Calculated properties

cubic Mg2Ge, lutetium-for-magnesium substitution (Lu_Mg), 1-in-32 replacement by AM05 → substitution energy -0.17 eV
double perovskite TaLuBa2O6, lanthanum-for-barium substitution (La_Ba), 1-in-8 replacement by r²SCAN+SOC (remark: doubtful) → substitution energy 1.11 eV
Al3Zn3Ta2 [No. 47], silver-for-zinc substitution (Ag_Zn) (next to 4 Al, 4 Ta and 4 Zn), 1-in-12 replacement by DFT-HSE06 → substitution energy 0.24 eV
BaSi2 [No. 191], copper-for-silicon substitution (Cu_Si), 1-in-24 replacement by DFT-PBEsol → substitution energy -0.66 eV
Pb3Sn2HgSe6 [P-1], Sb substituting for Pb (site 2 of 2), 1 in 9 by PET-OMAD-S (machine-learned potential) → substitution energy 0.67 eV
TaTiCN [No. 160], boron-for-carbon substitution (B_C), 1-in-7 replacement by r²SCAN-L (remark: doubtful: it includes the strain energy of another functional's geometry) → substitution energy 0.57 eV
LaSF [P-6m2], Cl substituting for F, 1 in 18 by SevenNet-l3i5 (machine-learned potential) → substitution energy 3.92 eV
fluorite-type In2Au, strontium-for-indium substitution (Sr_In), 1-in-16 replacement by DFT-HSE06 → substitution energy -0.36 eV
InCu8Mg3 [No. 8], manganese-for-copper substitution (Mn_Cu) (site 1 of 4), 1-in-24 replacement by DFT-HSE06 (remark: doubtful: it includes the strain energy of another functional's geometry) → substitution energy 0.31 eV
BiAgF5 [No. 15], copper-for-silver substitution (Cu_Ag), 1-in-4 replacement by WC (remark: doubtful: it includes the strain energy of another functional's geometry) → substitution energy -0.94 eV
Mg2Mo3O8 [P63mc], La substituting for Mo, 1 in 6 by DFT-PBEsol (remark: doubtful: the reference from which the result counts may be unsound) → substitution energy 0.08 eV
AlIn7P2Sb6 [No. 6], tin-for-phosphorus substitution (Sn_P) (next to 4 In), 1-in-4 replacement by DFT (LDA) (remark: doubtful: it includes the strain energy of another functional's geometry) → substitution energy 0.51 eV
ZnMg2O3 [No. 123], bismuth-for-zinc substitution (Bi_Zn), 1-in-8 replacement by DFT-PBEsol → substitution energy 4.75 eV
BaZn2Ga6 [P4/mmm], Ge substituting for Ga (10-fold site), 1 in 24 by DFT-r2SCAN → substitution energy 0.45 eV
Al2Ru3B2 [No. 65], gallium-for-aluminum substitution (Ga_Al), 1-in-10 replacement by MS-B86bl (remark: doubtful: it includes the strain energy of another functional's geometry) → substitution energy 0.85 eV
stannite ZnCu2SiTe4 [No. 121], tin-for-silicon substitution (Sn_Si), 1-in-4 replacement by vdW-DF3-opt1 (remark: doubtful: it includes the strain energy of another functional's geometry) → substitution energy -0.22 eV
Bi6Ca4O13 [No. 6], barium-for-calcium substitution (Ba_Ca), 1-in-8 replacement by DFT-HSE06 → substitution energy 0.84 eV
NbTi3N [No. 166], vanadium-for-niobium substitution, 1-in-7 replacement by r²SCAN+SOC → substitution energy 0.17 eV
ZnCdSiO4 [No. 8], antimony-for-zinc substitution (Sb_Zn) (3-fold site), 1-in-4 replacement by DFT-PBEsol → substitution energy 1.66 eV
CsCl-type CoSi [No. 221], tungsten-for-cobalt substitution (W_Co), 1-in-16 replacement by DFT-r2SCAN → substitution energy 1.25 eV
cubic Laves phase Al2Tb, yttrium-for-terbium substitution (Y_Tb), 1-in-8 replacement by PET-OMat-S (machine-learned potential) → substitution energy -0.03 eV
B20 AlPd, arsenic-for-aluminum substitution (As_Al), 1-in-16 replacement by DFT-r2SCAN (remark: doubtful) → substitution energy 1.29 eV
Ga6InP3As4 [No. 160], germanium-for-gallium substitution (Ge_Ga) (site 1 of 6), 1-in-18 replacement by r²SCAN+rVV10 (remark: doubtful: it includes the strain energy of another functional's geometry) → substitution energy 1.74 eV
TiSrO3 [No. 74], tantalum-for-titanium substitution (Ta_Ti), 1-in-6 replacement by OFR2 (remark: doubtful: it includes the strain energy of another functional's geometry) → substitution energy 0.91 eV